monoclinic CdC4N2H10Cl4F6 (space group C2/c) by r2SCAN+rVV10 → shear modulus 7 GPa, elastic modulus (E) 19 GPa
rhombohedral InGeTe2 (space group R-3m) by r2SCAN meta-GGA → shear modulus 22 GPa, elastic modulus (E) 57 GPa
cubic ordered Hf0.9375Ti0.0625O2 (space group Im-3m) by r2SCAN meta-GGA → ΔEf -3.73 eV atom⁻¹
trigonal La4Te2I3 (space group P-3m1) by r2SCAN+rVV10 → mass density 6.00 g/cc, ΔE vs. competing phases 33 meV per atom, cohesive energy of the solid 4.55 eV atom⁻¹, DOS at the Fermi level 0.64 per eV per atom
cubic Cd12Zn3SiSe16 (space group I-43m) by r2SCAN+rVV10 → ΔEf -0.66 eV atom⁻¹
tetragonal Ti4ZnBi2 (space group I4/mcm), (310) face by r2SCAN+rVV10 → surface energy γ 1.38 J/m2
CaCu5 (space group P6/mmm) by r2SCAN meta-GGA (remark: another defect is cheaper) → formation energy E_f of the most favorable swap defect between two different elements 3.14 eV
Mg15Zn16SnS32 (space group I-4m2) by r2SCANh → magnetization M 0.00 μ_B/atom
hexagonal MnRuGe (space group P-62m) by r2SCAN meta-GGA → maximum magnetic moment on an individual atom 3.85 μB, magnetic polarization J 1.12 T, magnitude of the spin polarization at the Fermi level 48 %, lowest energy among non-FM spin configurations, referenced to FM 53 meV per magnetic atom
triclinic Ca16Mg7TiBi16 (space group P1) by r2SCAN+rVV10 (remark: the magnetic order is undecided) → magnetization M 0.05 μ_B/atom
tetragonal Li4CoH5 (space group I4/m) by r2SCAN meta-GGA → average volume per atom 7.4 Å^3/atom
orthorhombic V3Si2O8 (space group Cmce) by HSE06 hybrid DFT → average volume per atom 10.1 Å^3/atom
monoclinic Mo5C2 (space group C2/c), oxygen interstitial by r2SCAN meta-GGA → O–host binding energy for a single guest atom 1.58 eV, relaxation volume of one O interstitial 5.8 Å3, M_tot(host cell + one O atom) − M_tot(host cell) 0.00 μB
orthorhombic Sr7HfN6 (space group Pbcn) by r2SCAN meta-GGA → mass density 5.17 g/cc, ΔE vs. competing phases 25 meV per atom, cohesive energy of the solid 4.37 eV atom⁻¹
triclinic Fe4Al3 (space group P1) by r2SCAN meta-GGA → bulk modulus 134 GPa
monoclinic AgNb2Te4 (space group Pm) by r2SCAN+rVV10 → shear modulus 24 GPa, elastic modulus (E) 64 GPa